Calculations on the Hg_Cd defect (site 3 of 8) in ordered CdS0.25Se0.75 [No. 156] (1 of 24 replaced) with DFT (PBEsol) yield a substitutional energy of 0.77 eV. Calculations on the Ba_Sr defect in Sr2TiAlO6 [No. 225] (1 of 8 replaced) with r2SCAN+SOC (remark: doubtful: it includes the strain energy of another functional's geometry) yield a substitutional energy of 0.58 eV. Calculations on N substituting for O (site 4 of 8) in HfTiGe2O8 [Cm] (1 in 24) with r2SCAN meta-GGA yield a substitutional energy of 4.65 eV. Calculations on the Sb_P defect (site 2 of 4) in In2GaP2As [No. 8] (1 of 12 replaced) with r2SCAN meta-GGA yield a substitutional energy of 0.78 eV. Calculations on the Ag_Cd defect in ordered Cd0.25Zn0.75O [No. 31] (1 of 4 replaced) with r2SCAN meta-GGA yield a substitutional energy of 3.07 eV. Calculations on the Al_Hg defect (site 2 of 2) in Cd4Hg2Se5Te [No. 156] (1 of 6 replaced) with HSE06 hybrid DFT (remark: doubtful: it includes the strain energy of another functional's geometry) yield a substitutional energy of -0.82 eV. With DFT (PBEsol), we obtain for the W_V defect (site 2 of 2) in Ta3NbV2C6 [No. 156] (1 of 8 replaced) a substitutional energy of 0.96 eV. With SevenNet-l3i5+D3(BJ) (machine-learned potential), we obtain for In substituting for Zn in ZnO2 [Pa-3] (1 in 16) a substitutional energy of 0.02 eV. Calculations on Tl substituting for Al in YGaAl2 [P4/mmm] (1 in 16) with DFT-LDA (remark: doubtful: it includes the strain energy of another functional's geometry) yield a substitutional energy of 0.51 eV. With SevenNet-l3i5+D3(BJ) (machine-learned potential), we obtain for the Ca_Te defect (6-fold site) in beta-arsenic(III) telluride (1 of 21 replaced) a substitutional energy of -1.19 eV. Calculations on the Fe_Mn defect (site 1 of 2) in Cs2Mn3Se4 [No. 72] (1 of 12 replaced) with r2SCAN+rVV10 (remark: not the ground state; doubtful: it includes the strain energy of another functional's geometry) yield a substitutional energy of 1.37 eV. With AM05, we obtain for Au substituting for Pd (site 2 of 3) in La2Pd4AgSi3 [P-4m2] (1 in 16) (remark: doubtful: it includes the strain energy of another functional's geometry) a substitutional energy of 0.60 eV.